Calculated properties

With r²SCAN+rVV10, we obtain for HgC12N6H8Cl2 in #2 a field gradient Vzz (Hg) of 40.4 ×10²¹ V/m², a field gradient's asymmetry (Hg) of 0.86, a quadrupole coupling size (Hg) of 378 MHz and a highest NQR line (Hg) of 211 MHz.